KNa2SbCl6 (R3), neutral v_{Cl} defect (4-fold site), vs. pure elements, 30 atoms/cell by PET-OMat-S (machine-learned potential) -> E_f 2.89 eV
Zr6AgIn (Pm-3), neutral v_{In} defect, vs. pure elements, 32 atoms/cell by GGA-PBEsol -> E_f 3.89 eV
CoPtNi3Al5 (P4mm), neutral v_{Al} defect (site 5 of 5), vs. pure elements, 40 atoms/cell by SevenNet-l3i5 (machine-learned potential) -> E_f 2.06 eV
SnSi11 (P31m), neutral Cu_{i} defect, Sn-rich limit, 36-atom supercell by MACE-MPA-0 (machine-learned potential) -> E_f 1.03 eV
LaCoAs2 (I4/mmm), neutral v_{As} defect (4-fold site), vs. pure elements, 32 atoms/cell by PET-OMat-S (machine-learned potential) -> E_f 3.55 eV
CaPtAs (P-6m2), neutral v_{Ca} defect, vs. pure elements, 24 atoms/cell by r²SCAN -> E_f 4.12 eV
Y2Pt5Cu5 (Pmmm), neutral Pt_{Cu} defect (next to 3 Cu and 5 Pt), vs. pure elements, 24 atoms/cell by r²SCAN -> E_f -0.37 eV
LaIrZn (Pnma), neutral La-on-Ir antisite, 24-atom cell, from the pure elements by HSE (remark: doubtful: it includes the strain energy of another functional's geometry) -> E_f 3.34 eV
Mg2ScCu (P4mm), neutral v_{Cu} defect, vs. pure elements, 32 atoms/cell by OFR2 (remark: doubtful: it includes the strain energy of another functional's geometry) -> E_f 1.08 eV
MnCr2TeO8 (Cmmm), neutral Te_{Cr} defect, vs. pure elements, 24 atoms/cell by optB88-vdW (remark: not the ground state; doubtful: it includes the strain energy of another functional's geometry) -> E_f 5.02 eV
alpha-PbCl2-type manganese difluoride, neutral v_{F} defect (3-fold site), Mn-rich limit, 24-atom supercell by r2SCAN+rVV10 (remark: not the ground state) -> E_f 1.43 eV
Y3PdAl5 (P31m), neutral Y_{Al} defect (9-fold site), vs. pure elements, 27 atoms/cell by PET-OMat-S (machine-learned potential) -> E_f 2.91 eV